Crystal & Space group & System & lab value & Method & Remark & Surface energy per unit area [J/m2] \\
\hline
Ba2TlPCl2 & P-6m2 & (11-20) surface, 4.4 Å film & - & DFT-PBEsol & - & 0.4 \\
monoclinic NbP2 (niobium diphosphide) & #12 & (110) slab, 9.0 Å thick & - & DFT-PBEsol & - & 1.8 \\
(101) tetragonal AgAu4Mn surface & #123 & 12.5 Å thick & - & MACE-MPA-0 (machine-learned potential) & not the ground state & 1.0 \\
(110) tetragonal LaMg4Ca3 surface & #123 & 13.8 Å thick & - & MS0 & doubtful: it includes the strain energy of another functional's geometry & 0.6 \\
Sr2ZrO4 & Pbam & (010) surface, 5.1 Å film & - & DFT-r2SCAN & - & 1.3 \\
(001) orthorhombic Ca2PN3 surface & #64 & 16.8 Å thick & - & PET-OMAD-S (machine-learned potential) & - & 1.2 \\
(100) TlSe-type GaInTe2 surface & - & 4.1 Å thick & - & DFT (LDA) & doubtful: it includes the strain energy of another functional's geometry & 0.3 \\
(11-20) rhombohedral RuAg surface & #166 & 9.5 Å thick & - & DFT (LDA) & doubtful: it includes the strain energy of another functional's geometry & 2.2 \\
(11-20) rhombohedral CoSrGe2 surface & #166 & 8.0 Å thick & - & vdW-DF-cx & doubtful: it includes the strain energy of another functional's geometry & 1.2 \\
CaMg3Cu3 & P63/m & (0001) surface, 10.6 Å film & - & HSE03 & doubtful: it includes the strain energy of another functional's geometry & 0.8 \\
(101) tetragonal Sc2BaAs2 surface & #139 & 12.5 Å thick & - & PET-OMat-S (machine-learned potential) & - & 0.7 \\
(110) monoclinic Sn2AuPd8 surface & #12 & 7.8 Å thick & - & PET-OMAD-S (machine-learned potential) & - & 1.5 \\
(10-10) hexagonal Cu2Nb surface & #191 & 11.0 Å thick & - & N12 & doubtful: it includes the strain energy of another functional's geometry & 2.3 \\
Ta2MoCrN4 & P-6m2 & (11-20) surface, 4.2 Å film & - & DFT-HSE06 & doubtful: it includes the strain energy of another functional's geometry & 2.4 \\
(11-20) hexagonal Hf4SbAs2P surface & #187 & 9.4 Å thick & - & MACE-MPA-0 (machine-learned potential) & - & 1.3 \\
(10-10) hexagonal AuHf6As2 surface & #189 & 6.4 Å thick & - & SOGGA & doubtful: it includes the strain energy of another functional's geometry & 2.0 \\
(110) cubic CoFeMnTi surface & #216 & 8.1 Å thick & - & SevenNet-0 (machine-learned potential) & - & 1.5 \\
(110) tetragonal AlAg2Y3 surface & #123 & 7.5 Å thick & - & SOGGA & doubtful: it includes the strain energy of another functional's geometry & 1.3 \\
tetragonal ZnSe (zinc selenide) & #136 & (100) slab, 10.3 Å thick & ZnSe (F-43m): surface energy = 0.6 J/m² ((110) face, fracture energy, fracture experiments) & DFT-r2SCAN & - & 0.3 \\
(001) orthorhombic InZr2N surface & #63 & 6.9 Å thick & - & DFT-HSE06 & doubtful: it includes the strain energy of another functional's geometry & 1.3 \\
(11-20) rhombohedral RhTi2N surface & #166 & 4.4 Å thick & - & HISS & doubtful: it includes the strain energy of another functional's geometry & 2.5 \\
Ba3Si2As4 & C2/c & (001) surface, 9.7 Å film & - & DFT-r2SCAN & - & 0.4 \\
(11-20) trigonal Ga3InP3Sb surface & #156 & 8.1 Å thick & - & mBEEF & doubtful: it includes the strain energy of another functional's geometry & 0.5 \\
MoCuAl4 & P4/mmm & (101) surface, 13.5 Å film & - & r2SCAN+SOC & doubtful: the cells may differ in a second way, such as a distortion that only some of them made, so their differences needn't come from the stated change & 1.0 \\